DFT results

r²SCAN predicts that Ba3Sr2Ga2 intermetallic in C2/m has a net magnetization of 0.00 μB per atom.
r²SCAN predicts that MgHfFe4 intermetallic in F-43m has an electric field gradient (EFG) Vzz at magnesium nuclei of 0.00 ×10²¹ V/m², an electric field gradient (EFG) Vzz at hafnium nuclei of 0.00 ×10²¹ V/m², an electric field gradient (EFG) Vzz at iron nuclei of -7.14 ×10²¹ V/m² and an asymmetry parameter η of the Fe EFG tensor of 0.00.